First-principles data

At the r2SCAN meta-GGA level, ZnWN2 (P63/mmc, no. 194) shows a cohesive energy per atom with spin-orbit coupling (SOC) of 5.06 eV per atom. At the r2SCAN meta-GGA level, IrSiS (P21/c, no. 14) shows a cohesive energy per atom with spin-orbit coupling (SOC) of 5.36 eV per atom. At the r2SCAN meta-GGA level, K3Ta3O6(BO3)2 (P-62m, no. 189) shows a cohesive energy per atom with spin-orbit coupling (SOC) of 6.44 eV per atom. At the r2SCAN meta-GGA level, post-perovskite CaPtO3 shows a cohesive energy per atom with spin-orbit coupling (SOC) of 4.96 eV per atom. According to r2SCAN+rVV10, HfP2S6 (Fdd2) has a cohesive energy per atom with spin-orbit coupling (SOC) of 4.31 eV per atom. At the r2SCAN meta-GGA level, CaTa2O6 (calcium metatantalate) (C2/m, no. 12) shows a cohesive energy per atom with spin-orbit coupling (SOC) of 7.04 eV per atom. At the r2SCAN meta-GGA level, Li5Pt2H9 (I4/mcm, no. 140) shows a cohesive energy per atom with spin-orbit coupling (SOC) of 2.93 eV per atom. According to r2SCAN meta-GGA, pyrite-type PtP2 (Pa-3) has a cohesive energy per atom with spin-orbit coupling (SOC) of 4.77 eV per atom. According to r2SCAN meta-GGA, Ca2HfO4 (Pbca) has a cohesive energy per atom with spin-orbit coupling (SOC) of 6.57 eV per atom. According to r2SCAN meta-GGA, WO3 (tungstic oxide) (Pnma, no. 62) has a cohesive energy per atom with spin-orbit coupling (SOC) of 6.29 eV per atom. Measurements on WO3 (P21/c) find a cohesive energy of 2439.8 kJ/mol (standard enthalpy of atomisation at 298 K). According to r2SCAN+rVV10, P-copper tungsten sulfide has a cohesive energy per atom with spin-orbit coupling (SOC) of 4.58 eV per atom. At the r2SCAN meta-GGA level, Hf2N2S (Immm, no. 71) shows a cohesive energy per atom with spin-orbit coupling (SOC) of 6.86 eV per atom. According to r2SCAN meta-GGA, La2HfO5 (Pnma) has a cohesive energy per atom with spin-orbit coupling (SOC) of 7.26 eV per atom.